Simulation summary

compound; symmetry; system; method; remark; bulk modulus [GPa]
Fe3Co4Ni3 intermetallic; P3m1, No. 156; -; MACE-MPA-0 (machine-learned potential); -; 163
Co2CuAl intermetallic; P4/mmm, No. 123; -; PET-OMat-S (machine-learned potential); -; 171
VS (vanadium sulfide); I41md, No. 109; -; DFT (r2SCAN); -; 177
Ag4Pt; R-3m; -; DFT (PBEsol); -; 148
La4Al3Cd intermetallic; C2/m, No. 12; -; PET-OMAD-S (machine-learned potential); -; 54
CrFe2Pt; I-4m2; -; DFT (PBEsol); doubtful; 196
TiNi6Pb intermetallic; P4/mmm, No. 123; with the lattice vectors of TiNi6Ge; hybrid DFT (HSE06); -; 286
MnFe7 intermetallic; I4/mmm, No. 139; -; MEAM (force field); -; 165
Mn3PbGe2 (manganese lead germanide); P6/mmm, No. 191; -; DFT (LDA); -; 150
AlInTeSe2; Cm, No. 8; -; PET-OMat-S+D3(BJ) (machine-learned potential); -; 30
Ru2ScBP; Cmcm, No. 63; -; DFT (PBEsol); -; 206
ordered Mg1.5Cd0.5Hf2Au3; Pm, No. 6; -; PET-OMat-S (machine-learned potential); -; 100
Nb6MgPd3 intermetallic; Amm2, No. 38; -; PET-OMat-S (machine-learned potential); -; 149
Cd3SeTe2; P-3m1, No. 164; -; rev-vdW-DF2; -; 55
LuRu intermetallic; Pm-3m, No. 221; -; DFT (r2SCAN); -; 137
Zr4WMn5 intermetallic; P4/mmm, No. 123; -; DFT (PBEsol); -; 183